Simulation summary

[r2SCAN+rVV10] Nb2CAs MAX phase [P63/mmc]: net magnetic moment μ = 0.00 μB/atom
[r²SCAN] Fe12CoGe3 [Pm-3m, cubic]: net magnetic moment μ = 2.06 μB/atom
[r2SCAN+rVV10] Li2RhCu [Pmmm]: net magnetic moment μ = 0.00 μB/atom
[r²SCAN] Y2Ir2Ge [C2/c, monoclinic]: net magnetic moment μ = 0.00 μB/atom